Computed values

Task: estimate the r2SCAN result for Al10Cu2FeLa2Mo (space group C2) (remark: doubtful: it includes the strain energy of another functional's geometry).
Answer: excess enthalpy over a mechanical mixture of Imm2 LaFeCuAl5 and Imm2 LaMoCuAl5 -0.231 meV/atom